Computed values

the reaction Ru(dmpd)2* → Ru(CH3C(CH)CHC(CH2)CH3)(dmpd)* + H* on Ru(0001) (dmpd: 2,4-dimethylpentadienyl) was studied in harmonic transition-state theory on RPBE//rev-vdW-DF2 (remark: the reactant is unbound in this method, so this means little), where its log10 k_fwd (s⁻¹) at 200 °C equals 10.8, its log10 k_fwd (s⁻¹) at 300 °C equals 11.2 and its log10 k_fwd (s⁻¹) at 400 °C equals 11.6.

the Ag_Sc defect in the topmost plane of the Sc-terminated (010) surface of ScSi (lattice parameters c < a < b) was studied in rev-vdW-DF2 (remark: this method missed its lab check on pure metals), where its formation energy of substitutional Ag on the Sc site (referenced to the elemental solids) equals 1.91 eV and its impurity segregation energy, E(this site) − E(same site type 4.8 Å deep) equals -0.61 eV.

the reaction SiH2I2* → SiH2I* + I* on Si-terminated tetragonal MoSi2(112) precovered with 5.6 I per nm² (1.24 nm² cell) was studied in harmonic transition-state theory on optB88-vdW//rev-vdW-DF2 (remark: the same calculation in rev-vdW-DF2 missed its lab check on clean surfaces' barriers; the surface itself rearranges; the layer rearranges into a higher form than its reference, and a lower one may exist; an adsorbed state may be short-lived; the barrier may be far too high, as the path may not begin at the reactant's lowest pose; the search may have missed a lower arrangement of the layer), where its log10 of the backward rate constant in site⁻¹ s⁻¹ at 300 °C and unit coverages equals 5.6.

A Zn atom (bonded to 3 O at 1.80 to 2.03 Å) in a-Ga-Zn-O (cation ratio Ga:Zn = 1:5) (pristine, quenched model 3) was studied in HSE06 on r2SCAN geometries (remark: such values missed their lab check; a learned potential made the glass; the sign means little, as η is near 1), where its ⁶⁷Zn quadrupole coupling constant (C_Q) equals -50.8 MHz.

interstitial O near the interface of monoclinic HfO2(001) on amorphous SiO2 (2.3 Å into the monoclinic HfO2 from interface 2, bonded to 3 Hf at charge 0, bonded to 3 Hf at charge -2) was studied in HSE06 (remark: one site in one model; a metastable level; the defect moves or rebonds away from this site; this method missed its lab check; includes rebonding), where its configuration coordinate displacement ΔQ for the 0/-1 transition equals 4.8 amu^½ Å.

2H-MoS2 (space group P63/mmc) with Sb replacing 2.08% of the S atoms (7.7×10²⁰ cm⁻³) (layered crystal in bulk form, neutral dopant superlattice, r2SCAN+rVV10 cell parameters of the undoped host, SOC excluded) was studied in TASK on r2SCAN+rVV10 geometries (remark: the same calculation in HSE06 missed its lab check; the band edge that is followed isn't the host's outermost in this method), where its calculated band gap change of the undoped host at the same hole concentration in a jellium background equals 0.007 eV.

Within PBEsol (partly with r2SCAN force constants) + T-matrix and Boltzmann transport, a scandium-for-carbon substitution in 4H-SiC (P63mc, No. 186) (4H, h-site C, charge +3, 2 unpaired electrons, Sc off-site, interstitial-plus-vacancy-like, no free-carrier scattering, 1×10²⁰ cm⁻³, direction-averaged) (remark: the same calculation in r2SCAN missed its lab check on dopants that give free carriers; the defect's scattering is probably a little low; leaves out scattering by the defect's spin or reorientation; from a small supercell, whose images affect the defect strongly) is found to have a κ_lat(200 K) of 210 W/(m K), a κ_lat(400 K) of 97.8 W/(m K) and a κ_lat(600 K) of 69.1 W/(m K).

A surface Ga atom (bonded to 3 O, and to N of the adsorbate; 0.9 Å below the adsorbate-free surface's top heavy atom) beside reacted Hf(NEtMe)4 (turned into C12H33HfN4 (with H from the slab, on Ga and O)) on a-InGaZnO4 with OH coverage of 6.9 nm⁻² (surface coverage 0.43 nm⁻²) was studied in r2SCAN+rVV10 (remark: one small patch, and a learned potential made the glass; the surface is metastable, as it has a lower form; other products may be lower), where its shortest Ga–O bond equals 1.84 Å, its longest Ga–O bond length equals 1.89 Å and its Ga–N bond length to the adsorbate equals 1.97 Å.

N2 as a molecular interstitial in an amorphous oxide with cation composition In:Ga = 1:2 (average over sites adjacent to voids) was studied in DD-PBE0 (remark: a learned potential made the glass; not checked against measurements; a lower hop is often missed; one hop doesn't show how mobile it is), where its minimum activation energy for a single N2 diffusion jump in the 0 charge state equals 1.72 eV.

the aqueous cleavage of the Ge-Si bond of GeH3-SiH3 (a cluster model of SiGe) by F⁻ with NH4⁺ (3 further explicit waters, etchant at 1 mol/L, its parts already together, direct path with no adduct) was studied in LC-ωPBE-D3(BJ)/SMD//B3LYP-D4 (remark: this method missed its lab check; no saddle was found, so a constrained structure stands in for it), where its ΔG(TS1) vs. separated reactants (Ge-F forms, Ge-Si breaks, 25 °C) equals 175.1 kJ/mol and its ΔG_TS2 relative to the free reactants (Ge-O bond forming, T = 25 °C) equals 181.0 kJ/mol.

Within PBEsol ΔSCF on r2SCAN geometries, an O atom (bonded to 1 Si at 1.62 Å and 1 La at 2.20 Å with an angle of 149°; bonded to the added La; 3.7 Å into the amorphous SiO2 from the electrode's outer plane) at La on Si's site (2.9 Å into the amorphous SiO2 from the electrode's outer plane) in a stack of TiN(001)/a-SiO2/TiN(001) (+1.7 O/nm²) (remark: atoms' shifts narrowly missed their lab check; one small model of the interface; atoms move off their sites; the oxide's binding energies are probably too high) is found to have a Fermi-level-referenced O 1s binding energy (calibrated with one measured line) of 530.66 eV.

Within r²SCAN, a Zn atom (bonded to 4 O; 3.67 Å from the defect) at interstitial H (charge -1; as H on metal; nearest metals Zn at 1.7 Å, Zn at 1.7 Å, Zn at 2.6 Å, In at 2.6 Å and In at 3.3 Å) in a-In-Zn-O (cation ratio In:Zn = 1:5) (remark: such values missed their lab check; a learned potential made the glass; usually not the lowest form at this charge) is found to have a ⁶⁷Zn quadrupole coupling constant (C_Q) of -22.7 MHz and a η (EFG) of 0.60.

Within TASK, an N vacancy plus O close to the interface between Al2O3 and the (0001) face of GaN (in the GaN, 0.9 Å away from interface 2 with Al2O3, nitrogen face (000-1)) (remark: one site in one model; shallow levels aren't counted) is found to have a stable charge state q for E_F anywhere in the GaN band gap of 1 e.

Within r2SCAN+rVV10, the etch step (*NH)SiF(CH3)2 + HF(g) + NH3(g) → *NH2 + NH3(g) + SiF2(CH3)2(g) (HF breaking the last Si-N back bond, with NH3 as the proton's relay) on single-silanol-terminated (101) surface of α-cristobalite SiO2 with a hydroxyl density of 4.9 nm⁻² (supercell cross-section 1.63 nm²) is found to have a ZPE(TS) − ZPE(separated reactants) of 0.20 eV and a vibrational zero-point energy of the separated products relative to that of the separated reactants of 0.07 eV.

Within LAK on r2SCAN geometries, an O atom (bonded to 2 In, 1 Ga and 1 Zn; 2.92 Å from the defect) at interstitial H (charge -1; as a hydroxyl; nearest metals Zn at 2.4 Å, In at 2.5 Å, Zn at 2.7 Å, In at 2.8 Å and In at 3.0 Å) in amorphous indium gallium zinc oxide with an atomic ratio of In:Ga:Zn = 4:1:1 (remark: such values missed their lab check; a learned potential made the glass; it may ionize in a larger cell; metals trap two of the electrons, and in HSE06 such forms are almost never as stable as charge +1) is found to have a ¹⁷O NMR quadrupolar coupling parameter C_Q of -2.28 MHz.

The band of the antisymmetric Hf-Cl stretch of Cl bonded to Hf (mixed with the Hf-N stretch of NH2 bonded to Hf and Si; one mode per cell) at the reacting site after the step N-H* + HfCl4 → N-HfCl3* + HCl on NH2/NH-terminated amorphous Si3N4 (4.3 NH2/nm², 4.3 NH/nm²) (supercell cross-section 1.2 nm²) was studied in PBEsol (remark: one small patch, and a learned potential made the glass; the product may have lower forms), where its average length of the bonds undergoing the stretching vibration equals 2.336 Å.

the gas-phase dissociative electron attachment e⁻ + Ni(OH)(dmamp) → Ni(dmamp) + OH⁻ (dmamp: 1-dimethylamino-2-methyl-2-propoxo) was studied in PBE0-D3(BJ)//ωB97X-D3(BJ) (remark: not checked against measurements), where its thermodynamic threshold energy at 0 K equals 2.56 eV.

An In atom (bonded to 5 O; to 6 O without the defect; 3.42 Å from the defect) at an O vacancy (charge +2; the missing O was bonded to 3 In; nearest metals In at 2.1 Å, In at 2.5 Å, In at 2.8 Å, Zn at 3.0 Å and Zn at 3.3 Å) in a-In-Zn-O (cation ratio In:Zn = 2:1) was studied in LAK on r2SCAN geometries (remark: such values missed their lab check, which had only other elements; a learned potential made the glass; includes a lasting rearrangement of the glass), where its C_Q (e²qQ/h) of ¹¹⁵In equals 200 MHz.

diffusion of the Al vacancy along the coincidence interface of NiAl(110) with O-terminated α-quartz SiO2(0001) (coincidence-site match of 15:8 surface cells, θ = 30°, SiO2 strain 2.9%, 0.8%) was studied in RPBE (remark: the same calculation in r2SCAN missed its lab check; an idealized interface), where its migration activation energy E_a,m parallel to [001] equals 2.13 eV, its migration activation energy E_a,m parallel to [1-10] equals 2.58 eV, its lowest activation energy for migration along the boundary minus that in the bulk equals 0.48 eV and its migration barrier in the easiest direction minus the bulk's, plus the segregation energy equals -0.74 eV.

gaseous Co(SiH3)(CO)3 (name: tricarbonyl(silyl)cobalt) was studied in ωB97M-V//ωB97X-D3(BJ), where its Co 3d weight in the excess-electron MO of the rearranged anion equals 30 %, its C 2p weight in the excess-electron MO of the rearranged anion equals 25 %, its Si 3p weight in the excess-electron MO of the rearranged anion equals 14 %, its O 2p weight in the excess-electron MO of the rearranged anion equals 12 %, its Co 4s weight in the excess-electron MO of the rearranged anion equals 7 % and its Si 3s weight in the excess-electron MO of the rearranged anion equals 4 %.

Ni in an interstitial site at the Ga core of the perfect 60° dislocation in GaP (F-43m, No. 216) (Burgers vector 1/2⟨110⟩, line along ⟨110⟩, glide plane (111), core structure: glide set, with a 5/7 ring and a single period, one defect per 15.4 Å of line) was studied in r²SCAN (remark: not checked against measurements), where its ε(0/-1) − E_VBM,bulk at the core equals 0.90 eV and its ε(+1/0) − E_VBM in the bulk equals 0.22 eV.

Within r2SCAN with a full core hole, an O atom (neighbours Ga at 1.91 Å (which has 4 O), In at 2.11 Å (5 O), In at 2.26 Å (6 O), In at 2.30 Å (6 O)) in amorphous indium gallium zinc oxide with an atomic ratio of In:Ga:Zn = 10:1:1 (melt-quench model no. 6, without defects, 1 eV smearing, energy calibration from the experimental ZnO peak position) (remark: not checked against measurements; a learned potential made the glass) is found to have an absolute height of the 1st of 2 peaks in the oxygen K-edge absorption spectrum of 1.35 Mb and a σ_peak (O K-edge, 2nd of 2 peaks) of 0.79 Mb.

perovskite SrHfO3 with 1 In for Hf and 1 Ta for Hf in 8 formula units (lowest arrangement found, stress-free, space group P-1, pseudocubic axes a ≤ b ≤ c) was studied in PBEsol on r2SCAN+rVV10 geometries (remark: not checked against measurements), where its avg. Sr Born effective charge (BEC, aa component) equals 2.48 e, its site-averaged b-axis Born effective charge of strontium equals 2.54 e, its average c-axis Born charge of strontium equals 2.54 e, its avg. Hf Born effective charge (BEC, aa component) equals 5.72 e, its site-averaged b-axis Born effective charge of hafnium equals 5.71 e and its average c-axis Born charge of hafnium equals 5.70 e.

A strontium-for-lanthanum substitution paired with a hafnium-for-aluminum substitution in rhombohedral LaAlO3 (R-3c, No. 167) (charge 0, atom: Sr with 12 O at 2.54 to 3.00 Å and 2 Al at 3.18 to 3.24 Å, part of the defect) was studied in r2SCAN ΔSCF (remark: such values missed their lab check, which had only other elements), where its ΔE_B(Sr 3d) relative to Sr_La (q = -1) equals 0.22 eV, its Sr 3d BE shift due to initial-state effects, relative to the Sr-on-La defect at q = -1 equals 0.22 eV and its final-state screening term in ΔE_B(Sr 3d) relative to Sr_La(q = -1) equals 0.00 eV.

Nb on Hf's site next to interstitial F in monoclinic HfO2 (P21/c) (charge 0) was studied in r²SCAN (remark: such values missed their lab check), where its O 1s binding energy shift relative to defect-free bulk in the initial-state approximation (single atom 1.1 Å from the defect centre) equals 0.52 eV, its O 1s binding energy shift relative to defect-free bulk in the initial-state approximation (single atom 2.0 Å from the defect centre) equals 0.07 eV, its O 1s binding energy shift relative to defect-free bulk in the initial-state approximation (single atom 2.2 Å from the defect centre) equals 0.34 eV, its initial-state O 1s ΔBE referenced to the defect-free host (1 atom, distance to defect center 2.6 Å, algebraic minimum over 2 nonequivalent sites at that distance) equals -0.39 eV, its O 1s BE shift vs. defect-free bulk in the initial-state approximation (single atom 2.6 Å from the defect centre, higher-valued of 2 environments at this distance) equals 0.35 eV and its O 1s binding energy shift relative to defect-free bulk in the initial-state approximation (single atom 3.1 Å from the defect centre) equals -0.09 eV.

Within HSE06, a palladium-for-titanium substitution in rutile (TiO2) (charge -1, spin 1/2, about D2h symmetry, nucleus: O with 3 Ti at 1.94 to 1.96 Å, 4.56 Å from the atom with the most spin, mean of 2 alike) is found to have a smallest-magnitude principal value of the ¹⁷O hyperfine tensor of -1.25 MHz, a ¹⁷O A-tensor eigenvalue of intermediate magnitude of -1.61 MHz, a principal component of A(¹⁷O) with the largest absolute value of -4.14 MHz and a core-polarization contribution to the ¹⁷O isotropic hyperfine coupling constant of 0.08 MHz.

an N vacancy with added O near the interface of SiO2 on Si3N4 (1.8 Å into the amorphous Si3N4 from interface 1) was studied in HSE06 (remark: one site in one model; this method missed its lab check), where its 29Si isotropic hyperfine interaction at the main spin-bearing atom, charge state 0 equals -808.9 MHz.

Within r2SCAN ΔSCF on r2SCAN+rVV10 geometries, a C atom (in a molecule with no bond to the surface; bonded to 3 H and C; one of 2 alike) of intact adsorbed Hf(MeCp)2Me(OMe) on hydroxylated α-Al2O3(0001), with 15.3 bridging OH per nm² (coverage 0.73 per nm²) (remark: its lab check passed, but had no case like this) is found to have a BE(C 1s) relative to E_vac of the surface prior to adsorption (single-line experimental calibration) of 289.49 eV.

Within DD-PBE0 on r2SCAN geometries, an extra Ti atom in hydrogenated amorphous silicon carbonitride (SiCN:H) with 21% H (charge +2, Fermi level at mid-gap, mean over cells' lowest sites) (remark: not checked against measurements; the glass is a bond-switching model; the guest binds to a flaw of the glass in some cells) is found to have an incorporation energy relative to an isolated Ti atom of -5.34 eV.

Within r²SCAN, interstitial helium in TiC (Fm-3m, No. 225) (He displaces one C atom and takes its lattice site, in equilibrium with He at 1 bar, neglecting compound formation) (remark: not checked against measurements) is found to have a log10 of the equilibrium concentration of dissolved He in atoms per host atom at 100 °C of -71.7, a log10 of the equilibrium concentration of dissolved He in atoms per host atom at 400 °C of -41.9 and a log10 of the equilibrium concentration of dissolved He in atoms per host atom at 800 °C of -28.0.

the gas-phase ion-pair formation e⁻ + AlCl(NMe2)2 → AlCl(NMe2)⁻ + NMe2⁺ (rearranged) + e⁻ was studied in PBE0-D3(BJ)//ωB97X-D3(BJ) (remark: not checked against measurements), where its thermodynamic threshold energy at 0 K equals 7.90 eV.

a shorted capacitor of polar (Pca21) HfO2 (001) between Ti-ended TiN(111) electrodes (8 cation planes thick, rock-salt TiN strained to fit the film, abrupt single-domain model, polarization counted from cubic fluorite, with 1 O removed for each outermost cation at its top interface, at the top electrode) was studied in r2SCAN+rVV10 (remark: this method missed its lab check; includes any change in the interface's bonding), where its effective screening length equals 0.094 Å.